First-principles data

## LiNO3 (space group R-3c)
r²SCAN with the gap of HSE06, with independent particles results
k_film(193 nm): 0.46
film refractive index at 193 nm: 2.44

## Pt2TeSe (space group R3m)
r²SCAN results
modulus of rigidity (G): 25 GPa
modulus of elasticity in tension: 66 GPa

## PtSnSe (space group P213)
HSE06, on the structure from r²SCAN+rVV10, of the electrons alone, at long wavelengths results
HSE06 birefringence: 0.000
index of refraction calculated with HSE06: 4.442

## GeSiAs (space group R-3m), temperature: 300
r²SCAN+D4 results
highest principal lattice thermal conductivity (LTC) at 300 K from an r2SCAN phonon BTE calculation: 55.47 W m-1 K-1
directionally averaged lattice thermal conductivity κl at 300 K for a monoisotopic composition (Peierls–Boltzmann equation, r2SCAN): 42.31 W m-1 K-1
r2SCAN BTE 4ph share of heat-carrying phonon scattering at T = 300 K: 9.0 %
thermal-conductivity-weighted median phonon mean free path at 300 K from r2SCAN BTE calculations: 188.3 nm
lattice thermal conductivity along the a axis at 300 K from the Boltzmann transport equation with r2SCAN: 55.47 W m-1 K-1
BTE-calculated b-direction phonon thermal conductivity κph at 300 K in r2SCAN: 55.47 W m-1 K-1